Calculated properties

crystal; space group; system; theory; remark; result
α-Al2O3; R-3c; Sb on Al's site, neutral, averaged over directions; HSE06 (partly with r2SCAN force constants) + T-matrix and Boltzmann transport; "the same calculation in r2SCAN missed its lab check; may not be converged in the phonon mesh"; "n_defect for a 10% reduction in κL at 300 K 1.6e+19 cm⁻³; n_defect for a 50% reduction in κL at 300 K 2.9e+20 cm⁻³"
wurtzite AlN; -; point defect Pt_Al, charge q = 0, 2S = 3, direction-averaged; PBEsol (partly with r2SCAN force constants) + T-matrix and Boltzmann transport; "the same calculation in r2SCAN missed its lab check; leaves out scattering by the defect's spin or reorientation"; "n_defect for a 10% reduction in κL at 300 K 2.2e+18 cm⁻³; n_defect for a 50% reduction in κL at 300 K 4.9e+19 cm⁻³"
diamond cubic Si; Fd-3m, cubic; point defect Cl_i, q = +1, without phonon-carrier scattering; r2SCAN + T-matrix and Boltzmann transport; "this method missed its lab check on dopants that give free carriers; rough, as an atom is too loosely held to be harmonic"; "n_defect for a 10% reduction in κL at 300 K 1e+19 cm⁻³; n_defect for a 50% reduction in κL at 300 K 1.6e+20 cm⁻³"
3C-SiC; F-43m; Hf on C's site, neutral, Hf relaxed off the site, like an interstitial beside a vacancy; r2SCAN + T-matrix and Boltzmann transport; "this method missed its lab check; may not be converged in the phonon mesh"; "n_defect for a 10% reduction in κL at 300 K 1.4e+18 cm⁻³; n_defect for a 50% reduction in κL at 300 K 2.2e+19 cm⁻³"
cubic diamond (C); -; point defect As_C, q = +1, without phonon-carrier scattering; r2SCAN + T-matrix and Boltzmann transport; this method missed its lab check on dopants that give free carriers; "n_defect for a 10% reduction in κL at 300 K 1.4e+18 cm⁻³; n_defect for a 50% reduction in κL at 300 K 2.2e+19 cm⁻³"
cubic In2O3; -; point defect Ti_In, In(C2) site, q = +1, without phonon-carrier scattering; r2SCAN + T-matrix and Boltzmann transport; "this method missed its lab check on dopants that give free carriers; the defect's scattering is probably a little low"; n_defect for a 10% reduction in κL at 300 K 1.9e+20 cm⁻³
ZB GaAs; -; point defect Sn_Ga, q = +1, without phonon-carrier scattering; HSE06 (partly with r2SCAN force constants) + T-matrix and Boltzmann transport; "the same calculation in r2SCAN missed its lab check on dopants that give free carriers; the defect's scattering is probably a little low"; "n_defect for a 10% reduction in κL at 300 K 4.2e+19 cm⁻³; n_defect for a 50% reduction in κL at 300 K 6.8e+20 cm⁻³"
ZnInGaO4; R3m, rhombohedral; point defect W_In, modeled as ordered, net charge +3 per defect, ignoring phonon scattering by free carriers, mean over all directions; HSE06 (partly with r2SCAN force constants) + T-matrix and Boltzmann transport; "the same calculation in r2SCAN missed its lab check on dopants that give free carriers; the defect's scattering is probably a little low; the change in the bonds probably reaches beyond the atoms calculated; the real, disordered material conducts heat much less well"; "n_defect for a 10% reduction in κL at 300 K 1.1e+19 cm⁻³; n_defect for a 50% reduction in κL at 300 K 2.2e+20 cm⁻³"